First-principles data

Formula & Symmetry & Case & Theory & Remark & ⁹¹Zr dipolar hyperfine term T (A∥ = a$_{iso}$ + 2T) [MHz] \\
\hline
monoclinic ZrO2 & P21/c & Ga on Zr's site next to Hf on Zr's site, charge 0, spin 1/2, about C1 symmetry, nucleus: Zr with 7 O at 2.05 to 2.29 Å, 2.29 Å from the atom with the most spin & DD-PBE0 on HSE06 geometries & a lower, rearranged state exists; the isotropic part lacks core polarization & 0.55 \\